{"formula": "bare NiSi(010), in the setting Pnma, whose b is the shortest axis", "case": "surface Ni atom (bonded to 4 Si, and to N of the adsorbate; 0.4 Å above the adsorbate-free surface's top heavy atom) beside intact adsorbed HfCp(NMe2)3, coverage 0.44 per nm²", "xc": "r2SCAN on r2SCAN+rVV10 geometries", "remark": "the thin slab distorts; the surface is metastable, as it has a lower form", "ground-state QTAIM charge of Ni [e]": -0.26, "final-state partial charge on Ni from Bader analysis, including the charge of the core hole [e]": 0.06}
{"formula": "ZrC", "sg": "Fm-3m", "case": "Ni on Zr's site", "xc": "DFT (r2SCAN)", "Bader charge on Ni [e]": 0.71, "magnetic moment on the Ni atom [μB]": 0, "V_rel [Å^3]": -6.4, "minimum Ni-C distance [angstrom]": 2.32}
{"formula": "added Ni atom in a-Zn2SiO4", "case": "charge 0, mean over cells' lowest sites", "xc": "DFT (r2SCAN)", "remark": "a learned potential made the glass; charge or spin leaves the guest in some cells", "Bader charge on the Ni atom [e]": 0.58, "N↑ − N↓ [μB]": 1}
{"formula": "α-cristobalite SiO2(101) with 2.4 OSiMe3 and 2.4 OH per nm²", "case": "Ni atom (in C10H10Ni; bonded to 8 C) of reacted NiCp2 (turned into C11H13Ni (with CH3 from the slab, on Si)), coverage 0.61 per nm²", "xc": "r2SCAN on r2SCAN+rVV10 geometries", "remark": "one of several forms of this termination; other products may be lower", "ground-state QTAIM charge of Ni [e]": 0.58, "final-state partial charge on Ni from Bader analysis, including the charge of the core hole [e]": 0.65, "increase in the adsorbate's Bader electron population with the core hole (an overestimate of the charge transfer)": 0.21}